At the HSE level, triclinic Al3GeSc2Si (P-1) (P-1-type order, 0% pairs of dissimilar atoms) shows a calculated band-gap energy of 0.00 eV. According to HSE, orthorhombic CdCu3Mg2Y3 (Amm2) (under biaxial strain of -2.25% in the (001) plane, other dimensions fixed) has a calculated band-gap energy of 0.00 eV. According to PBEsol+SOC, tetragonal CHfN3V3 (P4/mmm) has a calculated band-gap energy of 0.00 eV. According to PBEsol0, monoclinic FO2SeTl (P21/m) has a calculated band-gap energy of 4.65 eV. At the LDA level, C38H22 (P21/c) (at 2 GPa) shows a calculated band-gap energy of 1.27 eV. According to HSE12s, monoclinic Al2HfTi2Zn2 (Cm) (Cm-type order, 50% pairs of dissimilar atoms) has a calculated band-gap energy of 0.00 eV. At the evGW@r2SCAN level, monoclinic N8Si3Sn3 (C2) shows a calculated band-gap energy of 3.15 eV. According to HSE, In7Te (Fm-3m) (-1.5% uniaxial strain along [110]) has a calculated band-gap energy of 0.00 eV. At the HSE level, monoclinic Mg2SeTe (Cm) (chemically ordered, P3m1) shows a calculated band-gap energy of 2.64 eV. According to optB88-vdW, tetragonal Ge3Pt2Zr (I4/mmm) has a calculated band-gap energy of 0.00 eV. According to HSE, tetragonal NbRu4Ta3 (I4/mmm) has a calculated band-gap energy of 0.00 eV. According to HSE, monoclinic Ir5Mn2RhZr8 (Cm) has a calculated band-gap energy of 0.00 eV. According to HSE, tetragonal AgAu2Ba4CuO8 (I4/mmm) (2.5 GPa) has a calculated band-gap energy of 0.00 eV. According to WC, orthorhombic Ag2S3 (Fdd2) has a calculated band-gap energy of 0.87 eV. According to HSE06+D3(BJ), orthorhombic C4H3F2N (Pbca) (3 GPa) has a calculated band-gap energy of 4.49 eV. At the HSE06+D3(BJ) level, rhombohedral N2O2Pt (R-3m) (-1.2% strain applied along the [1-100] axis) shows a calculated band-gap energy of 3.30 eV. According to HSE, cubic K3NaNb4O12 (Im-3m) has a calculated band-gap energy of 2.89 eV. According to GGA-PBEsol, monoclinic AuBr2ClNa2Rb2 (P2/m) has a calculated band-gap energy of 2.40 eV. At the M06-SX level, Ac2SeTeBr2 (P-3m1) shows a calculated band-gap energy of 1.26 eV. At the r²SCAN level, monoclinic Cu4GeSnTe6 (Cm) (-0.5% strain applied along the [010] axis) shows a calculated band-gap energy of 0.00 eV. According to GGA-PBEsol, trigonal PtS10Sn2V2 (P-3m1) has a calculated band-gap energy of 0.00 eV. According to HISS, tetragonal GeRh4TiZn2 (P4/mmm) (P4/mmm-type order, 67% pairs of dissimilar atoms) has a calculated band-gap energy of 0.00 eV. At the GGA-PBEsol level, orthorhombic Cl3IO8Rb4 (Imm2) (under uniaxial strain of +2% in the [010] direction, other dimensions fixed) shows a calculated band-gap energy of 1.43 eV. According to r²SCAN, tetragonal RuTi7 (I4/mmm) has a calculated band-gap energy of 0.00 eV.